Calculated properties

1. interstitial N at the Σ5 (210)[001] symmetric tilt grain boundary in L12 Al₃Sc, site of lowest segregation energy, one solute atom per 1.12 nm²: DFT-r2SCAN shortest N-Al distance from the solute 1.93 Å, shortest N-Sc distance from the solute 2.17 Å, Voronoi volume of the N solute 10.9 Å³
2. interstitial N at the Σ5 (210)[001] symmetric tilt grain boundary in CsCl-type NiAl, most stable site, one solute atom per 0.73 nm²: DFT-r2SCAN shortest N-Al distance from the solute 1.87 Å, shortest N-Ni distance from the solute 2.04 Å, Bader charge of the N solute -2.42 e, Voronoi volume of the N solute 9.1 Å³
3. interstitial N at the coincidence interface of RuAl(110) with Ta-terminated WC-type TaN(0001), energetically preferred site, 1.51 nm² of interface per solute atom, 6:10 surface cells matched at 24.7°, mismatch strain of 1.6% and -0.5% taken up by TaN: DFT-r2SCAN (remark: an idealized interface, with no sites tried inside the TaN) shortest N-Al distance from the solute 1.96 Å, shortest N-Ru distance from the solute 1.98 Å, shortest N-Ta distance from the solute 2.02 Å, Bader charge of the N solute -1.72 e, Voronoi volume of the N solute 9.4 Å³